With r2SCAN+rVV10//rev-vdW-DF2, we obtain for Ru(acac)2(CO)2 adsorbed on Ru(0001) precovered with 15.7 Si per nm² (1.59 nm² cell, acac: acetylacetonate) (remark: the same calculation in rev-vdW-DF2 missed its lab check on clean surfaces; the search may have missed a lower arrangement of the layer; it binds differently on the clean surface) a change in adsorption energy relative to the clean surface (positive = weaker binding) of 2.80 eV.
With r2SCAN+rVV10//rev-vdW-DF2, we obtain for Mo((CH3)3CN) adsorbed on Mo(110) precovered with 10.7 O per nm² (periodic surface cell of 1.12 square nanometres) (remark: the same calculation in rev-vdW-DF2 missed its lab check on clean surfaces; the layer rearranges into a higher form than its reference, and a lower one may exist; a bond is so stretched that an adsorbate may be little more than its pieces; a ligand is bound by another atom than usual; the layer has a lower arrangement that the search missed) a change in adsorption energy relative to the clean surface (positive = weaker binding) of 1.18 eV.